Simulation summary

[DFT (r2SCAN)] orthorhombic manganese iron nitride MnFe2N3 (Imm2): elastic shear modulus = 53 GPa, tensile modulus = 142 GPa
[DFT (r2SCAN)] cubic Be4P4Si (P-43m): elastic shear modulus = 73 GPa, tensile modulus = 178 GPa
[r2SCAN+U] Be4MnO5 (R3m): elastic shear modulus = 118 GPa, tensile modulus = 294 GPa
[DFT (r2SCAN)] cubic calcium chloride CaCl2 (Fm-3m): elastic shear modulus = 15 GPa, tensile modulus = 40 GPa
[r2SCAN+rVV10] Sr2SnI3 (P-3m1): elastic shear modulus = 8 GPa, tensile modulus = 22 GPa
[r2SCAN+rVV10] cubic IrSbTe (P2_13): elastic shear modulus = 91 GPa, tensile modulus = 224 GPa
[DFT (r2SCAN)] orthorhombic iridium vanadium oxide IrV2O6 (Cmmm): elastic shear modulus = 91 GPa, tensile modulus = 243 GPa
[DFT (r2SCAN)] rhombohedral La2Pd17 intermetallic (R-3m): elastic shear modulus = 41 GPa, tensile modulus = 113 GPa
[r2SCAN+U] trigonal zinc cobalt manganese oxide Zn2CoMnO4 (P3m1): elastic shear modulus = 35 GPa, tensile modulus = 97 GPa
[r2SCAN+U] BaMnO2 (Pnma): elastic shear modulus = 33 GPa, tensile modulus = 86 GPa
[r2SCAN+rVV10] pyrite P2Pt: elastic shear modulus = 135 GPa, tensile modulus = 329 GPa
[DFT (r2SCAN)] orthorhombic AlO4Sb (Cmmm): elastic shear modulus = 135 GPa, tensile modulus = 337 GPa
[DFT (r2SCAN)] tetragonal lithium copper niobium sulfide Li2CuNbS4 (I-4): elastic shear modulus = 16 GPa, tensile modulus = 43 GPa
[DFT (r2SCAN)] orthorhombic MnMoO6Te (P2_12_12): elastic shear modulus = 30 GPa, tensile modulus = 76 GPa
[DFT (r2SCAN)] rhombohedral BeCd6CoCr16S32 (R3m): elastic shear modulus = 38 GPa, tensile modulus = 99 GPa
[DFT (r2SCAN)] Ti4CoNi (F-43m): elastic shear modulus = 47 GPa, tensile modulus = 128 GPa
[r2SCAN+U] tetragonal barium zirconium molybdenum oxide Ba2ZrMoO6 (P4/mmm): elastic shear modulus = 97 GPa, tensile modulus = 245 GPa
[r2SCAN+rVV10] monoclinic Bi2PoTe2 (P2_1/m): elastic shear modulus = 19 GPa, tensile modulus = 47 GPa
[DFT (r2SCAN)] Ti2C (Pn-3m): elastic shear modulus = 11 GPa, tensile modulus = 32 GPa
[DFT (r2SCAN)] FeAl3N4 (P3m1): elastic shear modulus = 109 GPa, tensile modulus = 278 GPa
[DFT (r2SCAN)] tetragonal lanthanum yttrium hydride LaY2H6 (I4/mmm): elastic shear modulus = 50 GPa, tensile modulus = 124 GPa
[DFT (PBEsol)] tetragonal B10P10Si (I4_1md): elastic shear modulus = 154 GPa, tensile modulus = 352 GPa
[DFT (r2SCAN)] cubic Hf2Ni6Ga5 intermetallic (Pm-3): elastic shear modulus = 80 GPa, tensile modulus = 208 GPa
[r2SCAN+U] rhombohedral magnesium manganese vanadium oxide Mg7Mn5V4O16 (R3m): elastic shear modulus = 97 GPa, tensile modulus = 244 GPa